Within r2SCAN+rVV10, Fm$\bar{3}$m CaF$_{2}$(110) covered by Pnma CaZrO$_{3}$(100), fit 2 is found to have an interface separation energy of 1.07 J/m², a shortest interatomic distance across the interface of 2.16 angstrom and a dipole-induced potential shift at the interface of 1.74 eV.
R3c LiNbO$_{3}$(11$\bar{2}$0) covered by P4$_{2}$/mnm GeO$_{2}$(100) was studied in r2SCAN+rVV10, where its interface separation energy equals 2.41 J/m², its shortest interatomic distance across the interface equals 1.81 angstrom and its dipole-induced potential shift at the interface equals 2.24 eV.
Within r2SCAN+rVV10, I4/mmm Ba$_{2}$HfS$_{4}$(101) covered by P2$_{1}$/c ZrO$_{2}$(110) is found to have an interface separation energy of 1.43 J/m², a shortest interatomic distance across the interface of 1.97 angstrom and a dipole-induced potential shift at the interface of 0.367 eV.
I4/mmm TiAl$_{3}$(112) covered by Fm$\bar{3}$m ZrB$_{12}$(100) was studied in r2SCAN+rVV10, where its interface separation energy equals 3.78 J/m², its shortest interatomic distance across the interface equals 2.17 angstrom and its work function of ZrB$_{12}$ minus that of TiAl$_{3}$ equals 0.635 eV.
Ag(001) on VN(110) (rock salt structure) was studied in r2SCAN+rVV10, where its work of interfacial separation per unit area equals 1.98 J/m², its W$_{adh}$ (upper limit 2 × metal surface energy) equals 1.98 J/m², its Young contact angle θ$_{Y}$ equals 57.9 ° and its metal–substrate distance equals 2.21 angstrom.
I$\bar{4}$ Ti$_{3}$Ge(100) covered by Im$\bar{3}$m Li(100), fit 3 was studied in r2SCAN+rVV10, where its interface separation energy equals 1.74 J/m², its shortest interatomic distance across the interface equals 2.52 angstrom and its work function of Li minus that of Ti$_{3}$Ge equals -1.00 eV.
Pnma Sb$_{2}$Se$_{3}$(100) covered by C2/c ZrMo$_{2}$O$_{8}$(001) was studied in r2SCAN+rVV10, where its interface separation energy equals 0.307 J/m², its shortest interatomic distance across the interface equals 2.86 angstrom and its dipole-induced potential shift at the interface equals 0.612 eV.
Pnma GdScO$_{3}$(100) covered by Fm$\bar{3}$m Fe$_{3}$Si(110) was studied in r2SCAN+rVV10 (remark: this method failed a lab check: work of separation), where its interface separation energy equals 1.52 J/m².
Pm$\bar{3}$m BaSnO$_{3}$(100) covered by P$\bar{3}$m1 Pr$_{2}$O$_{2}$Se(01$\bar{1}$1) was studied in r2SCAN+rVV10, where its interface separation energy equals 1.77 J/m², its shortest interatomic distance across the interface equals 2.09 angstrom and its dipole-induced potential shift at the interface equals -0.338 eV.
Within r2SCAN+rVV10, P63/mmc Ta3AlC2(0001) on R-3m CaCN2(01-12) (remark: this method failed a lab check: work of separation) is found to have an interface separation energy of 1.33 J/m².
Within r2SCAN+rVV10, Im$\bar{3}$m W(110) covered by Fm$\bar{3}$m Ir(110) is found to have an interface separation energy of 6.19 J/m², a shortest interatomic distance across the interface of 2.53 angstrom and a work function of Ir minus that of W of 0.0215 eV.
Within r2SCAN+rVV10, Fdd2 Au$_{2}$O$_{3}$(100) covered by Fm$\bar{3}$m CaF$_{2}$(111) is found to have an interface separation energy of 0.370 J/m², a shortest interatomic distance across the interface of 2.61 angstrom and a dipole-induced potential shift at the interface of -0.0560 eV.
P$\bar{4}$m2 AlInAs$_{2}$(112) [zincblende (110)] covered by P2$_{1}$3 RhSi(110) was studied in r2SCAN+rVV10 (remark: this method failed a lab check: work of separation), where its interface separation energy equals 1.35 J/m².
I4/mmm Na$_{2}$HgO$_{2}$(110) covered by P$\bar{4}$m2 InGaP$_{2}$(100) [zincblende (110)] was studied in r2SCAN+rVV10, where its interface separation energy equals 0.601 J/m², its shortest interatomic distance across the interface equals 2.23 angstrom and its dipole-induced potential shift at the interface equals 2.35 eV.
Within r2SCAN+rVV10, Cmc2$_{1}$ Bi$_{2}$GeO$_{5}$(110) covered by Fd$\bar{3}$m Si(100), fit 2 is found to have an interface separation energy of 1.48 J/m², a shortest interatomic distance across the interface of 1.64 angstrom and a dipole-induced potential shift at the interface of 1.64 eV.
Within r2SCAN+rVV10, Pm$\bar{3}$m SrMg(111) covered by Fddd TiGe$_{2}$(010) is found to have an interface separation energy of 1.72 J/m², a shortest interatomic distance across the interface of 2.69 angstrom and a work function of TiGe$_{2}$ minus that of SrMg of 1.44 eV.
Within r2SCAN+rVV10, Fm-3m TiN(100) on P4/nmm BaHfN2(001), fit 2 (remark: this method failed a lab check: work of separation) is found to have an interface separation energy of 0.614 J/m².
Within r2SCAN+rVV10, P4$_{2}$/mnm MgF$_{2}$(100) covered by F$\bar{4}$3m BN(110) is found to have an interface separation energy of 0.616 J/m², a shortest interatomic distance across the interface of 1.51 angstrom and a dipole-induced potential shift at the interface of 1.71 eV.
Within r2SCAN+rVV10, Fm-3m Ir(110) on F-43m BAs(110) (remark: this method failed a lab check: work of separation) is found to have an interface separation energy of 4.14 J/m².
Within r2SCAN+rVV10, R$\bar{3}$ ScCl$_{3}$(0001) covered by R$\bar{3}$m PdCoO$_{2}$(01$\bar{1}$2) (remark: this method failed a lab check: work of separation) is found to have an interface separation energy of 0.362 J/m².
Within r2SCAN+rVV10, Fm$\bar{3}$m TiN(100) covered by R$\bar{3}$m Ti$_{5}$Al$_{2}$C$_{3}$(0001) is found to have an interface separation energy of 2.92 J/m², a shortest interatomic distance across the interface of 2.16 angstrom and a work function of Ti$_{5}$Al$_{2}$C$_{3}$ minus that of TiN of 2.02 eV.
Within r2SCAN+rVV10, P6$_{3}$mc MoN(10$\bar{1}$0) covered by P6/mmm NbAu$_{2}$(11$\bar{2}$0) is found to have an interface separation energy of 3.45 J/m², a shortest interatomic distance across the interface of 2.00 angstrom and a work function of NbAu$_{2}$ minus that of MoN of 0.760 eV.
Within r2SCAN+rVV10, R-3 Mo3Te4(10-11) on Fm-3m Cu(110), fit 4 is found to have an interface separation energy of 1.52 J/m², a shortest interatomic distance across the interface of 2.39 angstrom and a work function of Mo$_{3}$Te$_{4}$ minus that of Cu of 0.651 eV.
Within r2SCAN+rVV10, I$\bar{4}$2m Cu$_{2}$CdSnTe$_{4}$(103) covered by I4/mmm Pt$_{2}$Si(100) (remark: this method failed a lab check: work of separation) is found to have an interface separation energy of 1.45 J/m².